Computed values

1. Ba4In2Te2Se5 (space group P4/mbm, tetragonal), substitutional magnesium impurity at the indium site (MgIn), growth conditions most conducive to defect formation: r²SCAN+rVV10 with HSE06 band edges (remark: further charges may be stable) defect formation energy at mid-gap -0.05 eV